Computed values

Q: What does HSE give for Y2ScGaN4 [I-4m2, tetragonal]?
A: The calculated direct gap E_g,dir is 1.686 eV and the median of the energy distribution of optical transitions is 6.011 eV.